DFT results

| Formula | Space group | System | Theory | Remark | Result | expt. |
|---|---|---|---|---|---|---|
| monoclinic Mg2O3V | C2/m, no. 12 | - | r2SCAN | - | effective mass of electrons 0.41 m_0 | - |
| orthorhombic ordered Zn0.5Hg0.5Se | Cmmm, no. 65 | - | vdW-DF3-opt2 | - | calculated E_gap 0.00 eV | - |
| TiNbSiC | P63mc | - | PBEsol | without LO-TO splitting | ω_max(Γ) 650 1/cm | - |
| Al2NP | P3m1 | - | vdW-DF3-opt1 | doubtful: it includes the strain energy of another functional's geometry | formation energy from the elements -0.82 eV atom⁻¹ | - |
| rhombohedral ordered Cs0.5K0.5Br | R-3m, no. 166 | - | BLYP+D3 | - | atomic volume 45.4 A^3/atom | - |
| NaK3TiS4 | P-43m | - | M08-SO | - | calculated E_gap 3.48 eV | - |
| tetragonal HfPt2 | I4/mmm, no. 139 | - | MS-B86bl | - | formation energy from the elements -1.05 eV atom⁻¹ | - |
| trigonal SZn | P3m1, no. 156 | (11-20)-plane biaxial strain: -1% | r2SCAN | - | calculated smallest direct gap 2.742 eV | unstrained SZn (sphalerite, F-43m): band gap 3.6 eV |
| GaAl2P2As | P3m1 | at 1.5 GPa | GW (G0W0@HSE06) | - | calculated E_gap 2.23 eV | - |
| Zr2PdZn | P4/mmm | - | r2SCAN | - | density 7.979 g/cc; mean nearest-neighbour distance 2.881 Å; a-axis length 3.393 Å; unit cell dimension c 6.404 Å; mean distance d_avg of the 12 nearest atoms from the Zn site 3.018 Å | - |
| tetragonal CoMo4Nb6Ru | I4/mmm, no. 139 | - | HISS | - | calculated E_gap 0.00 eV | - |
| rhombohedral ErO2Sc | R-3m, no. 166 | - | PET-OMat-S (machine-learned potential) | - | atomic volume 16.5 A^3/atom | - |
| tetragonal AsCd2I | I-42d, no. 122 | at 2 GPa | optB88-vdW | - | atomic volume 33.2 A^3/atom | - |
| tetragonal AsB4P2Sb | P-4m2, no. 115 | - | r2SCAN | - | bulk modulus B 143 GPa | - |
| Zr4PdAg3 | P4/mmm | - | MACE-MPA-0 (machine-learned potential) | without LO-TO splitting | ω_max(Γ) 166 1/cm | - |
| trigonal Al2GaPSb2 | P3m1, no. 156 | - | PBEsol | - | atomic volume 25.9 A^3/atom | - |
| tetragonal ordered Mg0.25Cd0.25Zn0.5S | P-42m, no. 111 | - | r2SCAN+D4 | - | effective mass of electrons 0.21 m_0 | - |
| rhombohedral AlO3Sc | R-3, no. 148 | - | r2SCAN | - | G_VRH 107.1 GPa; Hill Young's modulus E_H 276.0 GPa; elastic stiffness c11 385.0 GPa; elastic stiffness c12 173.4 GPa; elastic stiffness c13 124.6 GPa | AlO3Sc (perovskite, Pnma): shear modulus 140 GPa (isotropic aggregate value) |
| tetragonal Cu2ScZr | P4mm, no. 99 | - | PBEsol | - | bulk modulus B 105 GPa | - |
| trigonal BaIrO6Sn | P312, no. 149 | - | LDA | not the ground state | DOS near E_F (about ±0.2 eV) 0.733 states/eV per atom; spin polarization near the Fermi level 21.34 %; largest single-site spin moment (m_max) 0.706 μB | - |
| monoclinic FKO2Se | P21/m, no. 11 | under uniaxial strain of +0.8% in the [100] direction | HSE06 | - | frequency of the lowest Γ-point optical mode (negative values denote imaginary frequencies) 43.98 1/cm | - |
| tetragonal AsLaPt | I41md, no. 109 | under biaxial strain of +3% in the (110) plane, other dimensions fixed | SevenNet-0 (machine-learned potential) | - | frequency of the lowest Γ-point optical mode (negative values denote imaginary frequencies) 36.21 1/cm | - |
| hexagonal Au3BaGa2 | P6/mmm, no. 191 | - | r2SCAN | - | ρλ along the c-axis 7.757 10⁻¹⁶ Ω m² | - |
| orthorhombic CaCl3Cs2I | Immm, no. 71 | - | LDA | - | effective mass of electrons 0.41 m_0 | - |